Computed values

Task: estimate the r2SCAN with HSE06 band edges result for the tantalum interstitial (Ta_i) in trigonal yttrium oxyfluoride (remark: further charges may be stable).
Answer: emission bandwidth at 300 K for hole capture by a center of charge +2 0.57 eV

Task: estimate the DFT (r2SCAN) result for the (111) face of thortveitite-type scandium pyrogermanate (O termination above O and Sc).
Answer: γ_surf 1.1 J/m²

Q: What does hybrid DFT (HSE06) give for the (110) face of LaNb3O9 [C2/m, #12] (2 O (out of NbO2) termination above O, Nb (out of NbO2), LaO, NbO2, O, NbO2, LaO, NbO2, O, NbO2 and O, from the bulk band edges)?
A: The electron affinity (EA) is 4.5 eV.

Task: estimate the r2SCAN with HSE06 band edges result for chlorine on the oxygen site (Cl_O) in zinc diselenite [Pbcn, #60] (site 4c at 0 0.43 0.25, in equilibrium with the phases into which the crystal would decompose) (remark: further charges may be stable).
Answer: defect formation energy E^f for a mid-gap Fermi level 2.42 eV

Task: estimate the r2SCAN with HSE06 band edges result for bromine on the sulfur site (Br_S) in IrSbS [Pbca, #61] (remark: further charges may be stable).
Answer: (1+/0) charge transition level above the VBM 1.97 eV and (1+/0) charge transition level below the CBM 0.12 eV

Q: What does hybrid DFT (HSE06) give for aluminum on the magnesium site (Al_Mg) in BaMgO2 [P4/nmm, #129]?
A: The (1+/0) charge transition level above the VBM is 4.17 eV and the (1+/0) charge transition level below the CBM is 0.02 eV.

Q: What does DFT (r2SCAN) give for the (100) face of Pr2SiO4(CN2) [P-1, #2] (N termination above Pr, from the bulk band edges) (remark: 4f levels left out)?
A: The VBM depth below vacuum is 5.3 eV.

Q: What does DFT (r2SCAN) give for the (111) face of A15 Mo3Pt [Pm-3n, #223] (3 Mo termination above Pt and, on the other side, Pt termination above 3 Mo)?
A: The avg. surface energy γs is 2.92 J/m² and the mean direction-averaged surface stress (tensile positive) is 0.2 N/m.

Q: What does hybrid DFT (HSE06) give for the tin–chlorine complex (Sn_Si–Cl_i) in c-silicon?
A: The pair binding energy (> 0 is attractive) for (Sn_Si–Cl_i)⁰ from Sn_Si⁰ + Cl_i⁰ is -0.12 eV.

Task: estimate the hybrid DFT (HSE06) result for nitrogen on the sulfur site (N_S) in CuMg2InS4 [I-42m, #121] (remark: further charges may be stable).
Answer: (0/1-) charge transition level above the VBM 0.84 eV and (0/1-) charge transition level below the CBM 1.57 eV

Q: What does hybrid DFT (HSE06) give for the (100) face of Ca2FeO3Cl [P4/nmm, #129] (Ca2FeO3Cl termination above Ca2FeO3Cl, from the bulk band edges)?
A: The VBM depth below vacuum is 5.6 eV.

Task: estimate the r2SCAN+rVV10 result for CeAs2O6F2 [P-3m1, #164].
Answer: energy above hull (E_hull) 60 meV/atom, cohesive energy of the solid 4.86 eV/atom and crystallographic density Dx 4.40 g/cm3

Q: What does r2SCAN with HSE06 band edges give for S on O's site in monoclinic Dy2O3 [C2/m] (site 2a at 0 0 0) (remark: further charges may be stable; 4f levels left out)?
A: The (0/2-) charge transition level above the VBM is 5.38 eV and the (0/2-) charge transition level below the CBM is 0.18 eV.

Q: What does r2SCAN with HSE06 band edges give for a Tb-for-Cu substitution in CuBSeS [Cc, monoclinic] (optimal growth conditions for forming the defect) (remark: further charges may be stable)?
A: The defect formation energy at the valence band maximum (q = +2) is 2.61 eV, the defect formation energy at the valence band maximum (q = +1) is 4.07 eV and the defect formation energy at the valence band maximum (q = 0) is 5.60 eV.

Q: What does DFT (r2SCAN) give for a statistically disordered mixed crystal of Zr2Si0.75Rh0.25 [I4/mcm, #140]?
A: The mean Zr–Si NN distance is 2.82 Å, the mean Zr–Rh NN distance is 2.83 Å, the average NN distance d(Si–Si) is 2.68 Å, the mean Si–Rh NN distance is 2.68 Å and the average NN distance d(Rh–Rh) is 2.64 Å.

Q: What does hybrid DFT (HSE06) give for the (010) face of ordered Hf0.75Ti0.25O2 [P-1, #2] (2 O termination above O, from the bulk band edges)?
A: The electron affinity (EA) is 3.9 eV.

Q: What does DFT (r2SCAN) give for the (101) face of NdNi2Si2 [I4/mmm, #139] (a half-occupied layer of Nd termination above Ni)?
A: The work function Φ is 3.1 eV.

Q: What does DFT (r2SCAN) give for the (101) face of ZrNi2Al5 [I4/mmm, #139] (a half-occupied layer of Al termination above Al and Ni)?
A: The direction-averaged surface stress (tensile positive) is 1.7 N/m.

Task: estimate the DFT (r2SCAN) result for a random alloy of Ba5Nb1.5Ta2.5O15 [P-3m1].
Answer: volume per atom 14 Å³/atom

Task: estimate the r2SCAN with HSE06 band edges result for barium on the rubidium site (Ba_Rb) in RbOH·H2O [Cmc21, #36] (in the growth that favours it most).
Answer: defect formation energy E^f for a mid-gap Fermi level 0.45 eV

Q: What does r2SCAN+rVV10 give for the (001) face of C45H27EuO6 [P1, #1] (H (out of HC) termination above a half-occupied layer of H, C (out of HC), C, H and H)?
A: The work function Φ is 4.2 eV.

Q: What does r2SCAN+rVV10 give for a statistically disordered mixed crystal of HfxPt1−xSe2 (x = 0.952) [P-3m1, #164]?
A: The heat of formation is -1.5 eV/atom.

Task: estimate the r2SCAN with HSE06 band edges result for Mg on Tb's site in Tb3WO6(BO3) [P63] (in the growth that favours it most) (remark: further charges may be stable).
Answer: defect formation energy E^f for a mid-gap Fermi level 1.22 eV

Task: estimate the r2SCAN+U result for a statistically disordered mixed crystal of NixCu1−xWO4 (x = 0.25) [P2/c, #13] (remark: The cell didn't keep the structure that is given, since it was strained by 5%, so its values are those of a distorted form).
Answer: average length of the nickel–oxygen bonds in this structure 2.08 Å and average length of the copper–oxygen bonds in this structure 2.10 Å